Na2Al2S3Se (C2, #5) by r2SCAN -> calculated direct gap E_g,dir 4.059 eV
LaYCo (Immm, #71), -0.8% uniaxial deformation along [100] by PET-OMat-S (machine-learned potential) (remark: without LO-TO splitting) -> highest optical phonon frequency at Γ 174 cm⁻¹
Ba2AgSb (R3m, #160) by LDA (remark: without LO-TO splitting) -> highest optical phonon frequency at Γ 122 cm⁻¹
KCuC2 (P4/mmm, #123) by RPA@r2SCAN -> formation energy per atom 0.19 eV atom⁻¹
Hf3V2In (Cmmm, #65) by r2SCAN -> magnetic moment per atom 0.82 μB/atom
ZnGe3O4 (Pmm2) by r2SCAN+rVV10 -> V/N 14.4 Å^3/atom
CrW3Si8 (C222, #21) by PBEsol+DMFT -> maximum dynamically screened moment of a d shell in the paramagnetic state 0.154 μB, largest instantaneous d-electron local moment 1.858 μB, effective mass enhancement 1.070
CoAuBi3 (P21/m, #11) by r2SCAN -> V/N 24.8 Å^3/atom
ScInZr2C4 (Cmmm, #65) by optB88-vdW -> mean density of states in a window of roughly ±0.2 eV centred on E_F 0.553 states/eV per atom
HgSc2SeTe3 (P1, #1) by HSE06 -> calculated direct gap E_g,dir 2.065 eV
Ta3Ru2In3 (P-62m) by SCAN+rVV10 -> mean density of states in a window of roughly ±0.2 eV centred on E_F 0.387 states/eV per atom
vanadyl arsenate (P4/nmm, #129), fixed VPO5 cell by r2SCAN+D3(BJ) -> lowest ω_opt(Γ) (< 0 if imaginary) -148.5 cm⁻¹
AlB2N2P (I-4m2, #119) by LDA -> average electron effective mass 0.33 m_e
NiAgCu2 (I-4m2) by PBEsol -> ρ × λ (directional average) 8.342 10⁻¹⁶ Ω m², (ρλ)_ab 8.621 10⁻¹⁶ Ω m², product of resistivity and electron mean free path along the c direction 7.836 10⁻¹⁶ Ω m², ν_VRH 0.363, v_L (polycrystal) 4.860 km/s, isotropic aggregate V_S 2.256 km/s
GaAl3P2As2 (Amm2, #38), under an applied pressure of 6 GPa by HSE06 -> calculated direct gap E_g,dir 2.052 eV
WFe2Ni (P4/mmm, #123), under an applied pressure of 2.5 GPa by r2SCAN -> mean density of states in a window of roughly ±0.2 eV centred on E_F 0.497 states/eV per atom, ⟨v_F⟩ 3.747 10⁵ m/s, DOS spin polarization near E_F -46.14 %, largest single-site spin moment (m_max) 1.688 μB